First-principles data

* bare Ru(0001) slab, reaction Ir(MeCp)(chd) → C12H14Ir* + H* (by C-H scission; Ir(MeCp)(chd) = (1,3-cyclohexadiene)(methylcyclopentadienyl)iridium), surface cell area 1.01 nm²: rev-vdW-DF2//r2SCAN+rVV10 (remark: r2SCAN+rVV10 missed its lab check on barriers; a higher saddle may lie on the way; crowded by its periodic images; the adsorbed molecule has a nearly broken bond) energy barrier with respect to the adsorbed state 0.98 eV